DFT results

r2SCAN+U+rVV10 run on Co2 Li1 O4 [C2/c, no. 15] finished: net magnetic moment μ = 0.00 μB/atom
r2SCAN+rVV10 run on Br5 Fr2 Sc1 [P4/mmm, no. 123] finished: formation enthalpy = -2.01 eV/atom